Computed values

- MoB2 (molybdenum diboride) (P63/mmc, #194), (10-10) facet, film 5.0 angstroms in thickness: LDA density of states N(E) averaged over approximately E_F ± 0.2 eV 0.472 states/eV per atom
- D022 niobium trialuminide, (100) facet, film 5.7 angstroms in thickness: PBEsol density of states N(E) averaged over approximately E_F ± 0.2 eV 0.683 states/eV per atom
- half-Heusler MnCoSb (F-43m), (110) surface, 6.2 Å film: PBE density of states N(E) averaged over approximately E_F ± 0.2 eV 0.892 states/eV per atom, spin polarisation in the vicinity of the Fermi level 1.37 %, highest spin magnetic moment among all atomic sites 3.499 Bohr magnetons
- rutile ruthenium(IV) oxide, (100) facet, film 6.7 angstroms in thickness: PBEsol density of states N(E) averaged over approximately E_F ± 0.2 eV 0.686 states/eV per atom
- WC-type niobium mononitride (P-6m2, #187), (11-20) facet, film 5.9 angstroms in thickness: PBEsol density of states N(E) averaged over approximately E_F ± 0.2 eV 0.623 states/eV per atom
- AlSc2As3 (Immm, #71), (001) facet, film 17.2 angstroms in thickness: PBEsol density of states N(E) averaged over approximately E_F ± 0.2 eV 0.187 states/eV per atom
- Ti2CO (R-3m, #166), (11-20) facet, film 4.5 angstroms in thickness: PBEsol density of states N(E) averaged over approximately E_F ± 0.2 eV 0.480 states/eV per atom
- ZrCuInBi (P4/nmm): PBE density of states N(E) averaged over approximately E_F ± 0.2 eV 0.435 states/eV per atom
- YPtCd, (110) film, about 8 Å thick, with Hg for the outermost Cd: optB88-vdW density of states N(E) averaged over approximately E_F ± 0.2 eV 0.611 states/eV per atom
- B19 MoIr (Pmma), (100) surface, 13.4 Å film: r²SCAN+rVV10 density of states N(E) averaged over approximately E_F ± 0.2 eV 0.729 states/eV per atom
- Pd (palladium), (110) slab, around 8 angstroms thick, outermost palladium swapped out for platinum: PBEsol density of states N(E) averaged over approximately E_F ± 0.2 eV 2.305 states/eV per atom
- AlCuAg2 (I-4m2, #119), (100) facet, film 5.7 angstroms in thickness: PBEsol density of states N(E) averaged over approximately E_F ± 0.2 eV 0.345 states/eV per atom
- AlAgCu2Li4 (R-3m, #166), (11-20) facet, film 10.6 angstroms in thickness: PBE density of states N(E) averaged over approximately E_F ± 0.2 eV 0.400 states/eV per atom
- HfTiS2Se2 (Pm), sheet, 1 layer: PBE+D3(BJ) (remark: doubtful) density of states N(E) averaged over approximately E_F ± 0.2 eV 0.122 states/eV per atom
- PdPtGe2 (Pmn21, #31), (100) facet, film 9.1 angstroms in thickness: r²SCAN density of states N(E) averaged over approximately E_F ± 0.2 eV 0.448 states/eV per atom
- TiVGe2Si2 (C2): LDA density of states N(E) averaged over approximately E_F ± 0.2 eV 0.357 states/eV per atom
- L11 CuPt, (11-20) facet, film 6.8 angstroms in thickness: PBE density of states N(E) averaged over approximately E_F ± 0.2 eV 0.725 states/eV per atom
- TaS2 (tantalum(IV) sulfide) (R-3m, #166), 2D slab, 2 layers thick: LDA density of states N(E) averaged over approximately E_F ± 0.2 eV 0.540 states/eV per atom
- AgAl (R-3m): PBE density of states N(E) averaged over approximately E_F ± 0.2 eV 0.346 states/eV per atom
- InPN2 (P3m1, #156), 2D slab, 2 layers thick: PBE+D3(BJ) density of states N(E) averaged over approximately E_F ± 0.2 eV 0.206 states/eV per atom
- RuAl (ruthenium aluminide), (110) slab, thickness ≈ 12 Å: r²SCAN density of states N(E) averaged over approximately E_F ± 0.2 eV 0.838 states/eV per atom
- Ta6C5Si, (100) slab, ~10 Å thick ({110} of the parent cubic lattice): r²SCAN density of states N(E) averaged over approximately E_F ± 0.2 eV 0.332 states/eV per atom
- SnCuO2 (P4mm): PBE+D3(BJ) density of states N(E) averaged over approximately E_F ± 0.2 eV 0.434 states/eV per atom, average band velocity magnitude at E_F 3.304 10⁵ m/s
- TiSSe (P3m1, #156): PBE density of states N(E) averaged over approximately E_F ± 0.2 eV 0.248 states/eV per atom, average band velocity magnitude at E_F 3.676 10⁵ m/s
- hcp Pb (P63/mmc), (10-10) surface, 17.9 Å film: rev-vdW-DF2 density of states N(E) averaged over approximately E_F ± 0.2 eV 0.607 states/eV per atom
- α-zirconium monosilicide, (100) facet, film 7.0 angstroms in thickness: PBEsol density of states N(E) averaged over approximately E_F ± 0.2 eV 0.540 states/eV per atom
- Zn (zinc), (0001) slab, around 7 angstroms thick, outermost zinc swapped out for mercury: PBE (remark: doubtful) density of states N(E) averaged over approximately E_F ± 0.2 eV 0.268 states/eV per atom
- Ti3S4 (P63/m), (0001) surface, 6.7 Å film: PBE density of states N(E) averaged over approximately E_F ± 0.2 eV 0.797 states/eV per atom
- PtTe (R-3m, #166), (11-20) facet, film 7.9 angstroms in thickness: PBE density of states N(E) averaged over approximately E_F ± 0.2 eV 0.504 states/eV per atom
- ZrSnS2Se2 (P2/m), sheet, 2 layers: LDA (remark: doubtful) density of states N(E) averaged over approximately E_F ± 0.2 eV 0.188 states/eV per atom
- ZrLu2Ba (P-6m2, #187), (11-20) facet, film 3.5 angstroms in thickness: PBEsol density of states N(E) averaged over approximately E_F ± 0.2 eV 1.977 states/eV per atom
- Hf2ZrC3 (P-3m1), (10-10) surface, 5.7 Å film: r²SCAN+rVV10 density of states N(E) averaged over approximately E_F ± 0.2 eV 0.647 states/eV per atom